With DFT (PBEsol), we obtain for AuNi4Co2Fe [Pmm2] (on the lattice of FeCo2Ni4Cu) a net moment of 1.0 μB/atom.
Calculations on Al2AsSb [P-4m2] with DFT (PBE) yield a lowest optical phonon at the zone centre (negative if imaginary) of 78.41 cm⁻¹.
With WC, we obtain for a two-dimensional crystal of cobalt dioxide (+0.8% uniaxial strain in its plane, at right angles to a shortest lattice vector) a work function of 7.7 eV.
With DFT (PBE), we obtain for SnGe4 [I-4m2] (+1.5% shear strain between [100] and [001]) a mean distance to the nearest neighbour of 2.557 Å, a shortest distance from Ge to its first shell of neighbours of 2.518 Å and a longest distance from Ge to its first shell of neighbours of 2.660 Å.
With HSE06@PBE, we obtain for Mg6S2Se3Te [P3m1] a theoretical band gap of 2.2 eV.
Calculations on Al3ScO6 [P-3m1] (-1% biaxial strain in the (0001) plane) with GW (G0W0 from PBE) yield a theoretical smallest direct gap of 6.663 eV.
With DFT (PBEsol), we obtain for GaIn3N4 [P3m1] (+1.6% uniaxial strain along [0001]) a theoretical band gap of 0.0 eV.
With DFT (r2SCAN), we obtain for VAu2O3 [C2/c] a net moment of 0.1 μB/atom.